Crystal & Symmetry & Case & Functional & Remark & Result \\
\hline
alpha-quartz silicon(IV) oxide & P3$_2$21, trigonal & Pd at an interstitial site, lowest-energy structure on the migration pathway & DFT (r2SCAN) & a rival form or path lies close; not checked against measurements & relaxation volume (charge 0) 16.9 Å³ \\
4H-carborundum & - & C vacancy neighboring an As substitutional on Si, ground-state configuration in each charge state & DFT (r2SCAN) & not checked against measurements & relaxation volume (charge +1, Fermi level at the valence band top) 1.8 Å³; relaxation volume (charge +1, Fermi level at the conduction band bottom) 2.2 Å³; slope of the formation energy with tensile biaxial strain in the (001) plane (charge +1, Fermi level at the valence band top) 103 meV/%; slope of the formation energy with tensile strain under uniaxial stress along [100] (charge +1, Fermi level at the valence band top) 41 meV/% \\
wurtzite gallium mononitride & - & Hf substitutional on Ga, ground-state configuration in each charge state & hybrid DFT (HSE06) & not checked against measurements & relaxation volume (charge +1, Fermi level at the valence band top) 7.3 Å³; relaxation volume (charge +1, Fermi level at the conduction band bottom) 13.4 Å³; slope of the formation energy with tensile biaxial strain in the (001) plane (charge +1, Fermi level at the valence band top) -196 meV/%; slope of the formation energy with tensile strain under uniaxial stress along [100] (charge +1, Fermi level at the valence band top) -67 meV/% \\
beta-trisilicon tetranitride & - & Pt at an interstitial site, ground-state configuration in each charge state & hybrid DFT (HSE06) & not checked against measurements & relaxation volume (charge 0) 3.4 Å³; slope of the formation energy with tensile biaxial strain in the (001) plane (charge 0) -55 meV/%; slope of the formation energy with tensile strain under uniaxial stress along [100] (charge 0) -16 meV/% \\
diamond cubic elemental silicon & Fd$\bar{3}$m, cubic & Hf at an interstitial site, ground-state configuration in each charge state & DFT (r2SCAN) & the spin is unsure & relaxation volume (charge +2, Fermi level at the valence band top) 16.2 Å³; relaxation volume (charge +2, Fermi level at the conduction band bottom) 10.5 Å³; slope of the formation energy with tensile biaxial strain in the (001) plane (charge +2, Fermi level at the valence band top) -124 meV/%; slope of the formation energy with tensile strain under uniaxial stress along [110] (charge +2, Fermi level at the valence band top, minimum over orientations) -64 meV/%; slope of the formation energy with tensile strain under uniaxial stress along [110] (charge +2, Fermi level at the valence band top, maximum over orientations) -52 meV/% \\
hexagonal tantalum(III) nitride (TaN) & P$\bar{6}$2m, hexagonal & $\mathrm{Cl_{i}}$ diffusion, at the rate-limiting saddle point for three-dimensional migration, Cl adjacent to 4 Ta and 6 N, host N shifted off the lattice sites, while at equilibrium Cl replaces one N and pushes it out & DFT (r2SCAN) & rough, from a coarse k-mesh & relaxation volume 21.2 Å³ \\
monoclinic gallium sesquioxide & - & Sb at an interstitial site, lowest-energy structure on the migration pathway & DFT (r2SCAN) & a rival form or path lies close; not checked against measurements & relaxation volume (charge +3, Fermi level at the valence band top) 21.0 Å³; relaxation volume (charge +3, Fermi level at the conduction band bottom) 42.6 Å³ \\
ZrSiO4 & I41/amd & vacancy of O, in its lowest form at each charge & DD-r²SCAN & not checked against measurements & relaxation volume (charge 0) -3.1 Å³; slope of the formation energy with tensile biaxial strain in the (001) plane (charge 0) 41 meV/%; slope of the formation energy with tensile strain under uniaxial stress along [100] (charge 0, minimum over orientations) 13 meV/%; slope of the formation energy with tensile strain under uniaxial stress along [100] (charge 0, maximum over orientations) 26 meV/% \\
cubic wolfram (W) & Im$\bar{3}$m, cubic & P at an interstitial site & DFT (r2SCAN) & - & relaxation volume (216-site supercell) 19.8 Å³; distance from the defect atom to the nearest W atom 2.14 Å; Bader charge of the P defect atom -1.20 e \\
tetragonal moly disilicide & - & Au substitutional on Mo & DFT (PBEsol) & not checked against measurements & relaxation volume 6.1 Å³; slope of the formation energy with tensile biaxial strain in the (001) plane -192 meV/%; slope of the formation energy with tensile strain under uniaxial stress along [100] -71 meV/% \\
cubic carbon (C) & Fd$\bar{3}$m, cubic & S at an interstitial site, lowest-energy structure on the migration pathway & hybrid DFT (HSE06) & the same calculation in r2SCAN missed its lab check & relaxation volume (charge 0) 16.6 Å³ \\
Rh & Fm-3m & Mo on Rh's site & RPBE & the same calculation in PBEsol missed its lab check & relaxation volume 1.3 Å³; slope of the formation energy with tensile biaxial strain in the (111) plane -30 meV/%; slope of the formation energy with tensile strain under uniaxial stress along [100] -8 meV/% \\
corundum (aluminum(III) oxide) & - & O self-interstitial, ground-state configuration in each charge state & DFT (r2SCAN) & not checked against measurements & relaxation volume (charge -2, Fermi level at the valence band top) 11.6 Å³; relaxation volume (charge -2, Fermi level at the conduction band bottom) -4.3 Å³; slope of the formation energy with tensile biaxial strain in the (001) plane (charge -2, Fermi level at the valence band top) -533 meV/%; slope of the formation energy with tensile strain under uniaxial stress along [100] (charge -2, Fermi level at the valence band top, minimum over orientations) -196 meV/%; slope of the formation energy with tensile strain under uniaxial stress along [100] (charge -2, Fermi level at the valence band top, maximum over orientations) -171 meV/% \\
A-type lanthanum sesquioxide & - & N at an interstitial site, lowest-energy structure on the migration pathway & hybrid DFT (HSE06) & not checked against measurements & relaxation volume (charge +3, Fermi level at the valence band top) 19.0 Å³; relaxation volume (charge +3, Fermi level at the conduction band bottom) 21.6 Å³ \\
B2 NiAl & Pm-3m & Re on Al's site & DFT (PBEsol) & not checked against measurements & relaxation volume 3.0 Å³; local moment on the solute 0.0 μB; change in the total moment from the defect 0.0 μB; slope of the formation energy with tensile biaxial strain in the (001) plane -23 meV/%; slope of the formation energy with tensile strain under uniaxial stress along [100] -7 meV/% \\
wurtzite aluminium nitride & P6$_3$mc, hexagonal & H at an interstitial site neighboring an Al vacancy, ground-state configuration in each charge state & hybrid DFT (HSE06) & not checked against measurements & relaxation volume (charge -2, Fermi level at the valence band top) 4.6 Å³; relaxation volume (charge -2, Fermi level at the conduction band bottom) -9.4 Å³; slope of the formation energy with tensile biaxial strain in the (001) plane (charge -2, Fermi level at the valence band top) -322 meV/%; slope of the formation energy with tensile strain under uniaxial stress along [100] (charge -2, Fermi level at the valence band top, minimum over orientations) -123 meV/%; slope of the formation energy with tensile strain under uniaxial stress along [100] (charge -2, Fermi level at the valence band top, maximum over orientations) -110 meV/% \\
monoclinic hafnium zirconate (HfZrO$_4$) & Pc, monoclinic & Cu at an interstitial site, ordered phase of the alloy, lowest-energy point on the hopping path & DFT (PBEsol) & a rival form or path lies close; not checked against measurements & relaxation volume (charge +2, Fermi level at the valence band top) 9.9 Å³; relaxation volume (charge +2, Fermi level at the conduction band bottom) 14.3 Å³ \\
hexagonal Al$_3$Y & P6$_3$/mmc, hexagonal & Cl substitutional on Al & DFT (r2SCAN) & - & relaxation volume (288-site supercell) 6.6 Å³; distance from the defect atom to the nearest Y atom 2.71 Å; displacement of the Cl defect atom from the center of its site 0.64 Å \\
rocksalt magnesium monoxide & - & P at an interstitial site, lowest-energy structure on the migration pathway & DFT (r2SCAN) & not checked against measurements & relaxation volume (charge -1, Fermi level at the valence band top) 35.7 Å³; relaxation volume (charge -1, Fermi level at the conduction band bottom) 25.9 Å³ \\
c-boron nitride & - & N vacancy, ground-state configuration in each charge state & DFT (r2SCAN) & not checked against measurements & relaxation volume (charge -1, Fermi level at the valence band top) -0.9 Å³; relaxation volume (charge -1, Fermi level at the conduction band bottom) -1.4 Å³; slope of the formation energy with tensile biaxial strain in the (001) plane (charge -1, Fermi level at the valence band top, minimum over orientations) -118 meV/%; slope of the formation energy with tensile biaxial strain in the (001) plane (charge -1, Fermi level at the valence band top, maximum over orientations) 338 meV/%; slope of the formation energy with tensile strain under uniaxial stress along [110] (charge -1, Fermi level at the valence band top, minimum over orientations) -59 meV/%; slope of the formation energy with tensile strain under uniaxial stress along [110] (charge -1, Fermi level at the valence band top, maximum over orientations) 170 meV/% \\
bixbyite diindium trioxide & - & Rh substitutional on In, ground-state configuration in each charge state & hybrid DFT (HSE06) & not checked against measurements & relaxation volume (charge +1, Fermi level at the valence band top) -6.7 Å³; relaxation volume (charge +1, Fermi level at the conduction band bottom) -0.8 Å³ \\
HfO2 & Pca21 & vacancy of O, in its lowest form at each charge & DFT (r2SCAN) & not checked against measurements & relaxation volume (charge +2, Fermi level at the valence band top) 0.5 Å³; relaxation volume (charge +2, Fermi level at the conduction band bottom) 4.1 Å³; slope of the formation energy with tensile biaxial strain in the (001) plane (charge +2, Fermi level at the valence band top) -72 meV/%; slope of the formation energy with tensile strain under uniaxial stress along [100] (charge +2, Fermi level at the valence band top) -22 meV/% \\
InGaZnO4 & P2/m & interstitial O, with its cations ordered, in its lowest form at each charge & DFT (r2SCAN) & not checked against measurements & relaxation volume (charge -2, Fermi level at the valence band top) 5.1 Å³; relaxation volume (charge -2, Fermi level at the conduction band bottom) -1.2 Å³; slope of the formation energy with tensile biaxial strain in the (001) plane (charge -2, Fermi level at the valence band top) -264 meV/%; slope of the formation energy with tensile strain under uniaxial stress along [100] (charge -2, Fermi level at the valence band top) -50 meV/% \\
HfSiO4 & I41/amd & Sn on Hf's site, in its lowest form at each charge & DFT (r2SCAN) & not checked against measurements & relaxation volume (charge 0) -1.0 Å³; slope of the formation energy with tensile biaxial strain in the (001) plane (charge 0) 50 meV/%; slope of the formation energy with tensile strain under uniaxial stress along [100] (charge 0) 24 meV/% \\
monoclinic zirconium(IV) oxide & - & Al at an interstitial site, lowest-energy structure on the migration pathway & hybrid DFT (HSE06) & not checked against measurements & relaxation volume (charge +3, Fermi level at the valence band top) 8.1 Å³; relaxation volume (charge +3, Fermi level at the conduction band bottom) 6.4 Å³ \\
cubic copper (Cu) & Fm$\bar{3}$m, cubic & $\mathrm{N_{i}}$ diffusion, at the top of the highest barrier on the 3D diffusion pathway, 4 Cu neighboring N & DFT (r2SCAN) & rough, from a coarse k-mesh & relaxation volume 13.3 Å³ \\
zincblende SiGe & - & P substitutional on Si, chemically ordered alloy, most stable configuration at every charge state & DD-r²SCAN & the same atoms are lower as another defect; not checked against measurements & relaxation volume (charge +1, Fermi level at the valence band top) -0.8 Å³; relaxation volume (charge +1, Fermi level at the conduction band bottom) -3.4 Å³; slope of the formation energy with tensile biaxial strain in the (001) plane (charge +1, Fermi level at the valence band top) 5 meV/%; slope of the formation energy with tensile strain under uniaxial stress along [110] (charge +1, Fermi level at the valence band top) 3 meV/% \\
theta-CuAl2 & I4/mcm & P on Al's site & DFT (PBEsol) & not checked against measurements & relaxation volume -2.4 Å³; slope of the formation energy with tensile biaxial strain in the (001) plane 67 meV/%; slope of the formation energy with tensile strain under uniaxial stress along [100] 22 meV/% \\
anatase (titanium(IV) oxide) & - & N substitutional on O neighboring a Mg substitutional on Ti, ground-state configuration in each charge state & DFT (r2SCAN) & the pair may not be bound; not checked against measurements & relaxation volume (charge -3, Fermi level at the valence band top) 5.8 Å³; relaxation volume (charge -3, Fermi level at the conduction band bottom) 7.4 Å³; slope of the formation energy with tensile biaxial strain in the (001) plane (charge -3, Fermi level at the valence band top) -272 meV/%; slope of the formation energy with tensile strain under uniaxial stress along [100] (charge -3, Fermi level at the valence band top, minimum over orientations) -129 meV/%; slope of the formation energy with tensile strain under uniaxial stress along [100] (charge -3, Fermi level at the valence band top, maximum over orientations) -91 meV/% \\
bixbyite scandium sesquioxide & - & O vacancy neighboring a Cl substitutional on O, lowest-energy structure on the migration pathway & DFT (PBEsol) & a rival form or path lies close; not checked against measurements & relaxation volume (charge +3, Fermi level at the valence band top) 13.2 Å³; relaxation volume (charge +3, Fermi level at the conduction band bottom) 16.2 Å³ \\
cubic aluminium arsenide & - & O substitutional on As, ground-state configuration in each charge state & DFT (r2SCAN) & not checked against measurements & relaxation volume (charge +1, Fermi level at the valence band top) -19.5 Å³; relaxation volume (charge +1, Fermi level at the conduction band bottom) -22.7 Å³; slope of the formation energy with tensile biaxial strain in the (001) plane (charge +1, Fermi level at the valence band top) 97 meV/%; slope of the formation energy with tensile strain under uniaxial stress along [110] (charge +1, Fermi level at the valence band top, minimum over orientations) 5 meV/%; slope of the formation energy with tensile strain under uniaxial stress along [110] (charge +1, Fermi level at the valence band top, maximum over orientations) 91 meV/% \\
trigonal Pd$_2$Al$_3$ & P$\bar{3}$m1, trigonal & C at an interstitial site & DFT (r2SCAN) & - & relaxation volume (180-site supercell) 8.4 Å³; distance from the defect atom to the nearest Al atom 1.95 Å; Bader charge of the C defect atom -2.54 e \\